B27 titanium monosilicide, Sb-for-Ti substitution, 1 out of 16 by vdW-DF-cx (remark: doubtful: it includes the strain energy of another functional's geometry) -> substitution energy 4.79 eV
Ni1 Ti2 W1 (space group Fm-3m), Zr-for-Ti substitution, 1 out of 16 by HSE06 -> substitution energy 0.58 eV
Cs2 Pb1 S4 Zn2 (space group C2/m), Te-for-S substitution (3-fold site), 1 out of 12 by HSE06 (remark: doubtful: it includes the strain energy of another functional's geometry) -> substitution energy 0.56 eV
Ca5 Ge3 (space group I4/mcm), Al-for-Ge substitution (9-fold site), 1 out of 12 by MACE-MPA-0 (machine-learned potential) -> substitution energy 1.16 eV
CdI2-type zirconium(IV) telluride, vanadium-for-Zr substitution, 1 out of 9 by r2SCAN+rVV10 (remark: doubtful: it includes the strain energy of another functional's geometry) -> substitution energy 2.08 eV
K2CaHfSe4 (space group P2/m), Sr substituting for K (site 2 of 2), 1 in 8 by vdW-DF2 (remark: doubtful: it includes the strain energy of another functional's geometry) -> substitution energy -1.07 eV
Ru2CoCu2Al5 (space group P4mm), Ni substituting for Co, 1 in 4 by PBEsol -> substitution energy -0.18 eV
In1 La2 Pd4 Si3 (space group P-4m2), Pt-for-Pd substitution (site 3 of 3), 1 out of 16 by PBEsol -> substitution energy -0.46 eV
As2 Cu1 Y1 (space group C2/m), Sb-for-As substitution (4-fold site), 1 out of 16 by MS1 (remark: doubtful: it includes the strain energy of another functional's geometry) -> substitution energy 0.80 eV
Ta2V3Co (space group R-3m), Ti substituting for V, 1 in 12 by r2SCAN+rVV10 -> substitution energy 0.21 eV
Pd4 Y1 Zn8 (space group C2/m), Mg-for-Zn substitution (12-fold site), 1 out of 16 by PBEsol -> substitution energy -0.01 eV
O6 Pt2 Rh1 Zn1 (space group Cmmm), Au-for-Pt substitution, 1 out of 6 by r²SCAN (remark: doubtful: two programs disagree under PBEsol) -> substitution energy 2.24 eV